At the TASK on r2SCAN geometries level, crystalline germanium (Fd-3m) with 8.1×10²⁰ cm⁻³ of boron impurities occupying 1.85% of the lattice sites (periodic charge-neutral doping, pristine r2SCAN lattice constants, SOC not included, using the L-valley conduction band edge) (remark: not checked against measurements) shows a conduction band energy at the Γ point with respect to the CBM in the pristine host of -0.077 eV, a Γ-valley energy relative to the conduction band edge (doped minus undoped) of -0.004 eV, a position of the conduction band's Δ minimum (k = 0.81 ΓX) with respect to E$_c$ before doping of 0.439 eV and a doping-induced change in the Δ-valley energy (k = 0.81 ΓX) relative to the conduction band edge of 0.006 eV.
At the transition-state theory on optB88-vdW//r2SCAN+rVV10 level, the reaction C5H7O2* + NH3 → Hacac + NH2* at a full inhibitor layer of acetylacetone (enol) (bound by Hacac → C5H7O2* + ½ H2; 2.5 per nm²) on Ru (0001), bare (10 Pa gas pressure, 1.57 nm² cell) (remark: r2SCAN+rVV10 missed its lab check on layers' densities and losses) shows an Arrhenius activation energy for desorption of the gaseous product at 250 °C of 0.85 eV and a log10 of the first-order rate constant for desorption of the gaseous product in s⁻¹ at 250 °C of 11.7.